DFT results

At the r2SCAN level, LaCo2B2 in No. 139 (elements: metals) shows a lowest antisite pair formation energy of 3.33 eV.
At the r2SCAN level, 2H-LiNbSe2 in No. 194 shows an E_f of -1.2 eV per atom.
According to r2SCAN, Pm2HgSe in No. 123 has a mean atomic volume of 28 Å³ per atom.
According to PBEsol, the (10-14) surface of SrGaSn in P63/mmc has a WF of 3.7 eV.
At the HSE06 level, Ag2SiP2 in No. 122 shows an E_f of 0.1 eV per atom.
At the r2SCAN level, the (40-1) face of LiBa16Cu31O32 in No. 12 shows a surface energy of 0.8 J m⁻².
At the r2SCAN level, the (211) face of HoPd3S4 in No. 223 shows an oxygen adsorption energy calculated with the r²SCAN functional of 0.63 eV, a CO adsorption energy (r2SCAN) of -1.51 eV and a r²SCAN adsorption energy difference ΔE_O − ΔE_CO of 2.138 eV.
According to r2SCAN, against HSE06's band edges, Sb on Ge's site in Be2GeSiN4 in I-4 has a depth of the donor charge transition level from the CBM of 1.03 eV and a deepest defect transition level, from the nearer of the VBM and CBM of 1.03 eV.
At the LDA level, Cd4BeSe5 in No. 82 shows a shear modulus μ of 21 GPa and a Young's modulus E of 57 GPa.
At the r2SCAN level, the (211) face of A15 Ti3Pd shows a surface energy of 2.0 J m⁻².
At the PBE0 level, Pb8Ge7MoF48 in P-1 (remark: the magnetic order is undecided) shows a maximum atomic magnetic moment μ_max of 1.09 Bohr magnetons and a magnetisation μ0M of 0.02 T.
At the r2SCAN+rVV10 level, the (130) face of Zn2InBi5 in No. 8 shows a surface energy of 0.5 J m⁻².
According to PBE0, Zr8NbSi7O32 in No. 82 (remark: the magnetic order is undecided) has a net spin moment of 0.0 μ_B/atom.
At the the study of doping limits (r2SCAN, against HSE06's band edges) level, AgZn2InO4 in No. 121 shows an n-type pinning energy below the CBM of -0.21 eV and a p-type doping limit above the VBM of 1.58 eV.
According to r2SCAN, the (02-21) face of L11 PtCu has a surface energy of 1.9 J m⁻².
At the r2SCAN level, Fe4Al3 in No. 139 shows a mean atomic volume of 13 Å³ per atom.